DFT results

Formula; Space group; Case; Method; Remark; Result
o-HfO2; Pca21, #29; (O_i–Si_Hf) defect complex, ground-state configuration in each charge state; HSE06 hybrid DFT; not checked against measurements; "defect level E(0/-2) − E_v, hydrostatic strain with ΔV/V₀ = -1.5% 2.358 eV; defect level E(0/-2) − E_v, hydrostatic strain with ΔV/V₀ = +1.5% 2.287 eV; defect level E(0/-2) − E_v, (001) biaxial strain of -2% 2.045 eV; defect level E(0/-2) − E_v, (001) biaxial strain of +2% 2.474 eV; (0/-2) charge transition level above the VBM at -1% strain under uniaxial stress along [100] 2.295 eV; (0/-2) charge transition level above the VBM at +1% strain under uniaxial stress along [100] 2.347 eV"
wurtzite GaN; -; (N_i–N_i) defect complex, ground-state configuration in each charge state; HSE06 hybrid DFT; not checked against measurements; "defect level E(+1/0) − E_v, hydrostatic strain with ΔV/V₀ = -1.5% 2.331 eV; defect level E(+1/0) − E_v, hydrostatic strain with ΔV/V₀ = +1.5% 2.337 eV; defect level E(+1/0) − E_v, (001) biaxial strain of -2% 1.781 eV; defect level E(+1/0) − E_v, (001) biaxial strain of +2% 2.703 eV; CTL (+1/0) from the valence band edge at -1% strain, [100] uniaxial loading, most favourable orientation 2.274 eV; CTL (+1/0) from the valence band edge at +1% strain, [100] uniaxial loading, most favourable orientation 2.404 eV"